Calculated properties

formula & symmetry & method & remark & κ_lat anisotropy ratio (max/min) at 300 K from BTE calculations using r2SCAN with a Hubbard U correction & lattice thermal conductivity along the least conductive direction at 300 K (BTE, r2SCAN+U) [W m-1 K-1] & average lattice thermal conductivity at 300 K from the Boltzmann transport equation with r2SCAN+U [W m-1 K-1] & average κ_lat (r2SCAN+U, 300 K, grain size 20 nm) [W m-1 K-1] \\
\hline
ilmenite NiTiO₃ & R3̄ & Boltzmann equation in r²SCAN+U & without scattering by spins & 1.05 & 12.00 & 12.19 & 4.3 \\